Q: What does PBEsol give for orthorhombic Mg3Hf2TiIr3Al3 (#44) (+1.5% biaxial strain in the (001) plane, other dimensions held)?
A: The lowest zone-center optical phonon frequency (negative if imaginary) is 75.20 1/cm.

Task: estimate the PBEsol result for triclinic Ag4S3O3 (#1) (-1% biaxial strain in the (100) plane) (remark: doubtful: the gap is so narrow that the bands may be crossed or inverted).
Answer: calculated lowest direct bandgap 0.169 eV

Q: What does PET-MAD-S 1.6 (machine-learned potential) give for orthorhombic Cs3TaSe2Po2 (#42)?
A: The ΔE_f is -1.09 eV atom⁻¹.

Task: estimate the r2SCAN result for tetragonal CdCuOS (#129) (-0.75% biaxial strain in the (100) plane) (remark: without LO-TO splitting).
Answer: maximum zone-center phonon frequency (no LO-TO splitting) 599 1/cm